Computed values

1. bare TiN(100), reaction [C6H6O3P]* + Ru(tmm)(CO)3 → [C6H6O3P]Ru(tmm)(CO)2* + CO (Ru(tmm)(CO)3 = tricarbonyl(trimethylenemethane)ruthenium) at a full inhibitor layer of phenylphosphonic acid (bound by PhPO3H2 → PC6H6O3* + ½ H2; 4.5 per nm²), less one molecule per cell,, 1.78 nm² cell: optB88-vdW//r2SCAN+rVV10 (remark: not checked against measurements; a higher saddle may lie on the way) apparent barrier (transition state vs. separated reactants) 2.17 eV, barrier height measured from the adsorbed state 2.90 eV
2. pristine Cu(111), reaction [C4H9S]* + AlH3(NMe3) → [C4H9S]AlH3* + NMe3 (AlH3(NMe3) = trihydrido(trimethylamine)aluminium) at a full inhibitor layer of butanethiol (bound by BuSH → C4H9S* + ½ H2; 6.1 per nm²), cell footprint 1.48 nm²: rev-vdW-DF2//r2SCAN+rVV10 (remark: not checked against measurements; a higher saddle may lie on the way) apparent barrier (transition state vs. separated reactants) 2.31 eV, barrier height measured from the adsorbed state 2.57 eV
3. hydroxylated hexagonal La$_{2}$O$_{3}$(0001) (10.0 OH/nm²), reaction Ru(tmm)(CO)3 → RuC7H6O3* (in which the surface's O-H bond parts; Ru(tmm)(CO)3 = tricarbonyl(trimethylenemethane)ruthenium) at a full inhibitor layer of butanethiol (bound by BuSH + OH* → C4H9S* + H2O; 5.8 per nm²), less one molecule per cell,, cell footprint 1.20 nm²: ωB97M-V//r2SCAN+rVV10 (remark: not checked against measurements; a higher saddle may lie on the way; an unconfirmed saddle; the slab has a lower form; the surface has many forms, and lower ones may exist) apparent barrier (transition state vs. separated reactants) 1.71 eV, barrier height measured from the adsorbed state 2.39 eV, inhibitor-induced shift in transition-state energy (inhibited minus uninhibited surface, each at its best site) 1.71 eV
4. OH-terminated amorphous HfO$_{2}$ (6.7 OH nm⁻²), reaction [C4H9S]* + Y(MeCp)3 → MeCp* + [C4H9S]Y(MeCp)2 (Y(MeCp)3 = tris(methylcyclopentadienyl)yttrium) at a full inhibitor layer of butanethiol (bound by BuSH + OH* → C4H9S* + H2O; 3.3 per nm²), less one molecule per cell,, cell footprint 1.19 nm²: HSE06-D3(BJ)//r2SCAN+rVV10 (remark: not checked against measurements; from a constrained structure, not a true saddle; one patch of a glass that a learned potential made; the constraint may raise the top; the products lie above the transition state) apparent barrier (transition state vs. separated reactants) 0.84 eV
5. bare Ru(0001), reaction [C4H9O3Si]H* + RuO4 → [C4H9O3Si]RuO3(OH)* at a full inhibitor layer of butyltrihydroxysilane (bound by Si(nBu)(OH)3 → SiC4H11O3* + ½ H2; 5.1 per nm²), less one molecule per cell,, 1.57 nm² cell: rev-vdW-DF2//r2SCAN+rVV10 (remark: not checked against measurements; the reference layer relaxed to a lower form; the top may be a constrained point on the way into the layer) apparent barrier (transition state vs. separated reactants) -2.03 eV
6. bare Mo(110), reaction [C6H12BO2]* + MoCl5 → Cl* + [C6H12BO2]MoCl4* at a full inhibitor layer of pinacolborane (bound by HBpin → BC6H12O2* + ½ H2; 2.6 per nm²), 1.54 nm² cell: rev-vdW-DF2//r2SCAN+rVV10 (remark: not checked against measurements; the top is only an upper limit; the top may be a constrained point on the way into the layer) apparent barrier (transition state vs. separated reactants) -0.46 eV
7. pristine W(110), reaction SiH2(NEt2)2 → SiH(NEt2)2* + H* (SiH2(NEt2)2 = bis(diethylamino)silane) at a full inhibitor layer of butanethiol (bound by BuSH → C4H9S* + ½ H2; 6.1 per nm²), less one molecule per cell,, cell footprint 1.48 nm²: r2SCAN+rVV10 (remark: not checked against measurements; the inhibitors move aside, over an unknown barrier; the reference layer relaxed to a lower form; the top may be a constrained point on the way into the layer) apparent barrier (transition state vs. separated reactants) 2.59 eV, inhibitor-induced shift in transition-state energy (inhibited minus uninhibited surface, each at its best site) 6.54 eV
8. methylated amorphous SiO2 (a model of SiOCH), with 2.8 Si-CH3 and 1.4 OH per nm², reaction O-[C3H9Si]* + SiH(NMe2)3 → O-SiH(NMe2)2* + [C3H9Si]NMe2 (SiH(NMe2)3 = tris(dimethylamino)silane) at a full inhibitor layer of (dimethylamino)trimethylsilane (bound by SiMe3(NMe2) + H* → SiC3H9* + C2H7N; 0.7 per nm²), 1.45 nm² cell: ωB97M-V//r2SCAN+rVV10 (remark: not checked against measurements; from a constrained structure, not a true saddle; one patch of a glass that a learned potential made; the slab may have a lower form) apparent barrier (transition state vs. separated reactants) 0.91 eV, barrier height measured from the adsorbed state 1.75 eV
9. pristine Co(0001), reaction MoCl5 → MoCl5* (between the inhibitors) at a full inhibitor layer of ethanol (bound by EtOH → C2H5O* + ½ H2; 5.4 per nm²), cell footprint 1.47 nm²: rev-vdW-DF2//r2SCAN+rVV10 (remark: not checked against measurements; the inhibitors move aside, over an unknown barrier; the top may be a constrained point on the way into the layer) apparent barrier (transition state vs. separated reactants) -0.96 eV
10. OH-terminated amorphous Al$_{2}$O$_{3}$ (7.2 OH nm⁻²), reaction [C6H5N]H* + MoO2(acac)2 → [C6H5N]MoO2(acac)* + Hacac (MoO2(acac)2 = bis(acetylacetonato)dioxomolybdenum) at a full inhibitor layer of aniline (bound by aniline + OH* → C6H6N* + H2O; 4.5 per nm²), less one molecule per cell,, cell footprint 1.11 nm²: optB88-vdW//r2SCAN+rVV10 (remark: not checked against measurements; one patch of a glass that a learned potential made; the slab has a lower form) apparent barrier (transition state vs. separated reactants) 0.48 eV, reaction energy before product desorption, relative to the separated reactants -0.77 eV, reaction energy including product desorption, relative to the separated reactants -0.10 eV
11. clean CoSi$_{2}$(111) terminated by a Si-Co-Si trilayer, reaction Hf(NMe2)4 → C8H23HfN4* + H* (by C-H scission; Hf(NMe2)4 = tetrakis(dimethylamido)hafnium) at a full inhibitor layer of aniline (bound by aniline → C6H6N* + H*; 3.6 per nm²), less one molecule per cell,, cell footprint 1.10 nm²: r2SCAN+rVV10 (remark: not checked against measurements; an unconfirmed saddle) apparent barrier (transition state vs. separated reactants) -0.13 eV, barrier height measured from the adsorbed state 0.83 eV, inhibitor-induced shift in transition-state energy (inhibited minus uninhibited surface, each at its best site) 2.48 eV